bare (10-10) face of Ru, recoil ejection of Ru from the surface, kick polar angle 50° measured from the outward normal, azimuth drawn at random among open directions, outermost Ru having 8 Ru–Ru bonds to the surface, cell of 0.92 nm² at 0 K by r2SCAN+rVV10 on r2SCAN geometries (remark: the same calculation in r2SCAN missed its lab check on differences between elements' cohesive energies; r2SCAN probably overstates the slab's magnetism) => frozen-atom removal energy (to take neutral Ru far away with every atom frozen) 8.08 eV
(101)-oriented alpha-cristobalite SiO2 with 4.9 Q3 Si-OH surface sites per nm², band of the bend of OH bonded to Si (mixed with the Si-O stretch of OH bonded to Si; motion of the slab's own bonds; the higher in wavenumber of 2 such; one mode per cell) at the reacting site before the step O-MoOCl3* + H2O → O-MoOCl2(OH)* + HCl (earlier: MoOCl4 binds at O-H and loses Cl as HCl), simulation cell of 1.6 nm² by DFT-PBEsol (remark: not checked against measurements) => infrared intensity (per cell, field normal to the surface) 120 km/mol
amorphous In-Ga-Zn oxide (In:Ga:Zn = 3:1:1), Zn atom (bonded to 4 O at 1.88 to 2.13 Å), defect-free, quenched sample 8 by r2SCAN with semicore states (remark: such values missed their lab check; a learned potential made the glass; the sign means little, as η is near 1) => quadrupole coupling C_Q of ⁶⁷Zn 27.3 MHz
reaction Rh(acac)(cod)* → Rh(acac)* + cod* on Rh(111) precovered with 5.1 O per nm², 1.57 nm² cell, acac: acetylacetonate, cod: 1,5-cyclooctadiene by optB88-vdW//rev-vdW-DF2 (remark: the same calculation in rev-vdW-DF2 missed its lab check on clean surfaces' barriers; the barrier may be far too high, as the path may not begin at the reactant's lowest pose; any barrier to entering the layer is left out; only an estimate, as no saddle converged) => energy of the transition state relative to the gas-phase reactant -0.09 eV
ZrSiO4 in I41/amd, N on O's site next to P on Si's site, charge +1, spin 1/2, about Cs symmetry by r2SCAN on HSE06 geometries => net spin on all the N atoms 0.81 electrons, net spin on all the O atoms 0.20 electrons, net spin on all the P atoms 0.01 electrons, net spin on all the Si atoms 0.00 electrons, net spin on all the Zr atoms -0.02 electrons
rhombohedral ZnInGaO4 in R3m, #160, phosphorus dopant on a zinc site (P_{Zn}), modeled as ordered, net charge +3 per defect, ignoring phonon scattering by free carriers, mean over all directions by r2SCAN + T-matrix and Boltzmann transport (remark: this method missed its lab check on dopants that give free carriers; the defect's scattering is probably a little low; the real, disordered material conducts heat much less well) => threshold defect concentration (lowering the lattice thermal conductivity at 300 K by 50%) 3.4e+20 cm⁻³
fourth transition state in the aqueous cleavage of the Si-N bond of SiF3-NHSi(CH3)3 (a cluster model of SiCN) by H3PO4, 3 further explicit waters, etchant at 1 mol/L, associative path; at this point: H transfer by ωB97M-V/SMD//B3LYP-D4 => Si-N Wiberg bond order (bond to the leaving group) 0.47, intrinsic atomic orbital charge on the central Si 1.92 e, intrinsic atomic orbital charge on the leaving N -0.91 e
buckled-dimer Si0.5Ge0.5(100)p(2×2) surface without adsorbates, N atom (in C6H18N3Sn; bonded to 2 C and Sn, and to Si of the surface) of reacted Sn(NMe2)4 (split into C6H18N3Sn (on Ge and Si) and C2H6N (on Si)), at a coverage of 0.82/nm² by r2SCAN on r2SCAN+rVV10 geometries (remark: one random arrangement of the alloy; other products may be lower) => Bader charge of N (ground state) -1.46 e, Bader charge of N (with the core hole, counting its charge) -1.32 e, adsorbate's gain of Bader electrons with the core hole (which overstates the charge transfer) 0.29
H incorporated interstitially just under the mixed Si–Ti termination of TiSi(210), axes b < c < a, the most weakly bound atom of an adsorbed layer of 10.3 H atoms/nm² (10 per cell), with the others left on the surface, most stable site 2.15 to 4.3 Å deep by rev-vdW-DF2 => vibrational frequency of H in the fixed host (lowest of three modes) 753 cm⁻¹, vibrational frequency of H in the fixed host (middle of three modes) 933 cm⁻¹, vibrational frequency of H in the fixed host (highest of three modes) 1075 cm⁻¹
orthorhombic Si2N2O in Cmc21, #36, scandium dopant on a silicon site (Sc_{Si}), charge +1, spin 1, about C1 symmetry, nucleus: N with 2 Si at 1.75 to 1.76 Å and 1 Sc at 2.17 Å, with the most spin by PBEsol on HSE06 geometries => isotropic ¹⁴N hyperfine coupling a 6.66 MHz, axial ¹⁴N hyperfine coupling b (A∥ = a + 2b) 12.3 MHz, quadrupole coupling eQVzz/h of ¹⁴N 2.81 MHz, net spin on the atom (in its Voronoi cell) 0.555 electrons
Si3N4/GaN stack with interfaces on the polar GaN faces, N atom (bonded to 1 N at 1.61 Å and 3 Si at 1.74 to 1.99 Å; 1.6 Å from the defect's centre; 4.7 Å into the amorphous Si3N4 from the interface at the Ga face (0001) of GaN) at an N dangling bond (backed by two Si) (charge +1; 3.6 Å into the amorphous Si3N4 from the interface at the Ga face (0001) of GaN) in a stack by hybrid DFT (HSE06) (remark: one small model of the interface) => intrinsic-atomic-orbital (IAO) charge of N (ground state) -0.65 e
vapor-phase conversion of SnCl4 and SiH(CH3)3 into SnHCl3 and SiCl(CH3)3 by exchange of ligands by ωB97M-V//ωB97X-D3(BJ) (remark: not checked against measurements) => reaction enthalpy at 298 K -48.3 kJ/mol, Gibbs energy of reaction at 100 °C and 1 bar -52.8 kJ/mol, Gibbs energy of reaction at 200 °C and 1 bar -54.3 kJ/mol, Gibbs energy of reaction at 300 °C and 1 bar -56.0 kJ/mol, Gibbs energy of reaction at 400 °C and 1 bar -57.7 kJ/mol
a-InGaZnO (In:Ga:Zn = 1:4:1), Ga atom (with a share of the trapped electrons; neighbours O at 1.89, 1.91 and 1.98 Å; nearest metal Ga at 2.52 Å; 1.63 Å from the defect) at an O vacancy (charge 0; the missing O was bonded to 2 Ga and 1 Zn; nearest metals Ga at 1.5 Å, Ga at 1.6 Å, Zn at 2.7 Å, Ga at 3.0 Å and Ga at 3.5 Å) by HSE06 ΔSCF on r2SCAN geometries (remark: not checked against measurements; a learned potential made the glass) => core-level Ga 2p binding-energy shift (relative to its element's mean in the defect-free film) -0.34 eV
a-InGaZnO (In:Ga:Zn = 2:2:1), random O atom, in the absence of defects by r2SCAN with a full core hole (remark: such values missed their lab check; a learned potential made the glass) => onset of the O K-edge absorption (where the cross-section reaches 0.25 Mb, with 1 eV broadening, calibrated to ZnO's measured peak, mean over the 4 sites where it's bonded to 3 In and 1 Ga) 531.79 eV, onset of the O K-edge absorption (where the cross-section reaches 0.25 Mb, with 1 eV broadening, calibrated to ZnO's measured peak, mean over the 6 sites where it's bonded to 3 In and 1 Zn) 531.83 eV, onset of the O K-edge absorption (where the cross-section reaches 0.25 Mb, with 1 eV broadening, calibrated to ZnO's measured peak, mean over the 13 sites where it's bonded to 1 In and 2 Ga) 532.38 eV, onset of the O K-edge absorption (where the cross-section reaches 0.25 Mb, with 1 eV broadening, calibrated to ZnO's measured peak, mean over the 3 sites where it's bonded to 1 In, 2 Ga and 1 Zn) 532.45 eV, onset of the O K-edge absorption (where the cross-section reaches 0.25 Mb, with 1 eV broadening, calibrated to ZnO's measured peak, mean over the 8 sites where it's bonded to 1 In, 1 Ga and 1 Zn) 531.76 eV, onset of the O K-edge absorption (where the cross-section reaches 0.25 Mb, with 1 eV broadening, calibrated to ZnO's measured peak, mean over the 3 sites where it's bonded to 1 In, 1 Ga and 2 Zn) 532.47 eV
hydroxylated (-111)-oriented monoclinic HfO2 surface with 2.3 × 10¹⁴ terminal and 2.3 × 10¹⁴ bridging OH per cm², band of the skeletal bend at Mo bonded to Cl and four O (mixed with the skeletal bend at Hf bonded to seven O; one mode per cell) at the reacting site before the step O-H* + O-MoO2Cl* → (O)2MoO2* + HCl (earlier: MoO2Cl2 binds at O-H and loses Cl as HCl), simulation cell of 1.3 nm² by r2SCAN+rVV10 (remark: such values missed their lab check in r2SCAN+rVV10; other bonds also changed, which the equation doesn't show; less sure, as it couples to atoms that were held) => harmonic wavenumber 305 cm-1, harmonic wavenumber with D in place of H 304 cm-1
decomposition of surface-bound MoO2Br2 to surface-bound MoOBr2 and O on Mo(321) with 16.2 coadsorbed B atoms per nm², A = 1.11 nm² by harmonic transition-state theory on r2SCAN+rVV10//rev-vdW-DF2 (remark: the same calculation in rev-vdW-DF2 missed its lab check on clean surfaces' barriers; it may split as it lands; the barrier may be too high, as the path starts above the reactants' lowest state; the surface itself rearranges; the layer rearranges into a higher form than its reference, and a lower one may exist; the search may have missed a lower arrangement of the layer; a lower path, on which other bonds change too, may exist; may be too fast, as any rise to the separated fragments isn't counted; further bonds break past the saddle) => log10 of the forward rate constant in s⁻¹ (200 °C) 4.3, log10 of the forward rate constant in s⁻¹ (300 °C) 5.9, log10 of the forward rate constant in s⁻¹ (400 °C) 7.1